C54 TiSi₂ with Ru substituted on Si sites at the (113) twin boundary (substituting on the most open Si site, one solute atom per 0.72 nm², with a the shortest axis and c the longest) was studied in r2SCAN meta-GGA (remark: not checked against measurements), where its segregation energy from a substitutional site in bulk TiSi2 (negative if bound) equals -1.75 eV.

substitutional P_Si at the coincidence-site interface of C54-structure TiSi₂(001) with TiN(111) terminated by Ti (solute density one per 1.38 nm², 7:19 coincidence cell, 4.2° rotation, TiN strained by -3.1% and -3.6%, cell setting with a shortest and c longest) was studied in r2SCAN meta-GGA (remark: not checked against measurements; an idealized interface, with no sites tried inside the TiN; may not be fully relaxed; the host has moments that may be an artifact; the interface was relaxed in a higher electronic state), where its segregation energy from a substitutional site in bulk TiSi2 (negative if bound) (most stable site) equals -0.62 eV.